r²SCAN+rVV10 run on ZrO2, polar orthorhombic Pca21 structure, O sublattice 3.12% vacant with no charge compensation, Zr32O62 supercell in its lowest-energy orientation, clamped to the +2% biaxially strained (001) plane of the polar phase (remark: not checked against measurements) finished: calculated band gap (counting any defect levels) = 1.5 eV
HSE06 on r²SCAN+rVV10 geometries run on polar orthorhombic (Pca21) Hf0.5Zr0.5O2 with uncompensated vacancies on 3.12% of the O sites, clamped to the polar phase's (111) plane at +2% biaxial strain, in its own lowest orientation, one quasi-random Hf16Zr16O62 cell (remark: not checked against measurements) finished: calculated band gap (counting any defect levels) = 2.3 eV
HSE06 on r²SCAN+rVV10 geometries run on Pca2₁ Hf0.5Zr0.5O2 with 6.25% Mg on cation sites, compensated by vacancies on 3.12% of O sites, biaxially strained (0%) (111) film, single Hf15Zr15Mg2O62 SQS, coherent polarization reversal by exchange of the polar and nonpolar spacer layers finished: calculated band gap (at the transition state) = 5.4 eV
HSE06 on r²SCAN+rVV10 geometries run on perovskite-phase BaTiO3 with Sr occupying 6 of the Ba sites and Hf occupying 6 of the Ti sites in 8 formula units, one special quasirandom structure, stress-free, monoclinic Cc (remark: not checked against measurements) finished: calculated band gap = 4.5 eV
LDA run on zinc blende Zn0.67Mg0.33O with Ge on 4.17% of the cation sites and compensating vacancies on 4.17% of the cation sites, stress-free, one quasi-random Zn28Mg16Ge2O48 cell (remark: the same calculation in HSE06 missed its lab check) finished: calculated band gap (counting any defect levels) = 1.1 eV
HSE06 on r²SCAN+rVV10 geometries run on layered hexagonal (held flat) GaN with Zn on 12.5% of the cation sites and W on 4.17% of the cation sites, stress-free, one quasi-random Ga40Zn6W2N48 cell (remark: this method missed its lab check) finished: calculated band gap (counting any defect levels) = 2.2 eV
LDA run on zinc blende GaN with Mg on 18.8% of the cation sites and compensating vacancies on 6.25% of the N sites, stress-free, one quasi-random Ga39Mg9N45 cell (remark: the same calculation in HSE06 missed its lab check) finished: calculated band gap (counting any defect levels) = 0.7 eV
HSE06 on r²SCAN+rVV10 geometries run on bilayer of WSiGeN4 (N-Ge-N-W-N-Si-N from the bottom) on WSi2N4 in AbBcBbA CaAbAaC stacking, anion positions in capital letters, lowest plane first, strained to remove the lattice mismatch (remark: not checked against measurements) finished: calculated band gap = 2.0 eV
HSE06 on r²SCAN+rVV10 geometries run on Pca2₁ Hf0.5Zr0.5O2 with 3.12% Ba on cation sites, compensated by vacancies on 1.56% of O sites, (001) epitaxial film, biaxial strain of -1%, alloy modelled by one Zr16Hf15BaO63 SQS, spatially uniform switching via a tetragonal structure finished: calculated band gap (at the transition state) = 5.4 eV